Computed values

CuNi3In2 in P-6m2, +1% biaxial strain in the (0001) plane, other dimensions held by PBEsol => theoretical band gap 0.00 eV
Zr2SiN4 in Pm, #6 by B3LYP => theoretical band gap 3.39 eV